r2SCAN predicts that LaMoO3 in Pnma, No. 62 has an average volume per atom of 13 Å^3/atom. r2SCAN+rVV10 predicts that Ag2ZnIn in Fm-3m, No. 225 has an average volume per atom of 17 Å^3/atom. PBEsol predicts that Ti5B4S3 in P-6m2, No. 187 has an average volume per atom of 11 Å^3/atom. r2SCAN+rVV10 gives Sn3SbAs in P3m1, No. 156 an average volume per atom of 27 Å^3/atom. r2SCAN gives La2Ge2AsN5 in P2_12_12_1, No. 19 (spin-paired calculation) an average volume per atom of 15 Å^3/atom. r2SCAN gives Ba2CaRuSb3 in P-1, No. 2 an average volume per atom of 33 Å^3/atom. r2SCAN gives Gd2RuO5 in C2/m, No. 12 an average volume per atom of 14 Å^3/atom. r2SCAN+rVV10 gives SnIrTeSe6 in R-3, No. 148 an average volume per atom of 25 Å^3/atom. r2SCAN gives MnFe3 in Fm-3m an average volume per atom of 13 Å^3/atom. r2SCAN predicts that In2SiO3 in P1, No. 1 has an average volume per atom of 16 Å^3/atom. r2SCAN predicts that Zr4Ta2Mn7 in R-3m, No. 166 has an average volume per atom of 17 Å^3/atom. r2SCAN+rVV10 gives Ti2RuO7 in P2_1/c, No. 14 an average volume per atom of 10 Å^3/atom. r2SCAN predicts that ZnAl3O5 in P21/c has an average volume per atom of 9 Å^3/atom. r2SCAN+U predicts that GdY3RuCl5 in P1, No. 1 has an average volume per atom of 27 Å^3/atom. r2SCAN+U gives Ba2MnTaO6 in I4/mmm an average volume per atom of 13 Å^3/atom. r2SCAN+U gives AgVP2O7 in P21/c an average volume per atom of 12 Å^3/atom.